DFT results

Crystal; System; Method; Remark; Transition level above valence band of amorphous InGaZnO4 (+6/+4) [eV]
C on O's site near the interface of amorphous SiO2 on amorphous InGaZnO4; 1.7 Å into the amorphous InGaZnO4 from interface 1; HISS; "one site in one model; the glass itself may hold the carrier; includes a wider rearrangement of the stack; an unsure charge correction; its depth differs with its charge; the same calculation in HSE06 missed its lab check"; 3.22